Simulation summary

Q: What does MS1 give for Pd on the Ag site in Al₃Ag₂Ca₂ (space group C2/m) (1 of 12 replaced)?
A: The density of states within about 0.4 eV of the Fermi energy is 0.455 states/eV per atom.

Q: What does HSE give for a neutral vanadium vacancy in Al₅Co₄V (space group P4/mmm) (supercell size: 40 atoms)?
A: The density of states within about 0.4 eV of the Fermi energy is 0.248 states/eV per atom.

Q: What does optB86b-vdW give for In on the Ag site (site 1 of 3) in Ag₆SrAs₂ (space group P4/mmm) (1 of 24 replaced)?
A: The density of states within about 0.4 eV of the Fermi energy is 0.336 states/eV per atom.

Task: estimate the GGA-PBEsol result for Rh substituting for Ti (site 2 of 2) in D024 TiPt3 (space group P63/mmc) (1 in 12).
Answer: density of states within about 0.4 eV of the Fermi energy 0.670 states/eV per atom and spin polarisation in the vicinity of the Fermi level -4.46 %